DFT results

amorphous SiO$_{2}$ with a methylated surface, used as a model of SiOCH, having 2.8 Si-CH$_{3}$ and 1.4 OH per square nanometer, reaction O-H* + PH2(tBu) → O-PH(tBu)* + H2 (PH2(tBu) = (tert-butyl)phosphine), supercell area of 1.45 nm² | HSE06-D3(BJ)//r2SCAN+rVV10 (remark: r2SCAN+rVV10 missed its lab check on barriers; one patch of a glass that a learned potential made; the slab may have a lower form) | barrier height measured from the adsorbed state 2.98 eV | E$_{TS}$ relative to the separated reactants 2.21 eV
otherwise H-saturated Si(001)(2×1) containing rebonded SB steps, reaction SiH2Cl2(g) → SiH2Cl* + Cl* (dissociative adsorption) at two neighbouring rebonded atoms at a step's foot (bare Ge and bare Ge), surface supercell of 4.73 nm² | RPBE//r2SCAN+rVV10 (remark: r2SCAN+rVV10 missed its lab check on barriers) | ΔE‡ (from the adsorbed state) 0.34 eV | E$_{TS}$ relative to separated reactants 0.34 eV | activation energy of the reverse reaction 1.54 eV
Si(100)-(2×1) slab fully F-capped at the dimers, one F per dimer atom, etch step F2(g) → F (on a further Si and a further Si) + F (on a further Si), with the surface's Si-Si parted (the first reaction of F2 near the Si-Ge back bond of (*Ge)SiF3; once the site has reacted with 2 F2; Ge in place of two of the site's Si neighbours), cell area 1.18 nm² | rev-vdW-DF2//r2SCAN+rVV10 (remark: r2SCAN+rVV10 missed its lab check on barriers; another bond may react more easily; the saddle may be that of another motion) | barrier height measured from the adsorbed state 0.07 eV | transition state energy with respect to the separated reactants -0.03 eV | activation energy of the reverse reaction 5.47 eV | effective barrier, defined as the largest rise from any state to a later state 0.07 eV
H-capped germanium (100)-(2×1) surface, one H on each atom of the dimers, reaction PH3 → PH2* + H*, supercell area of 1.28 nm² | ωB97M-V//r2SCAN+rVV10 (remark: r2SCAN+rVV10 missed its lab check on barriers) | barrier height measured from the adsorbed state 1.67 eV | E$_{TS}$ relative to the separated reactants 1.36 eV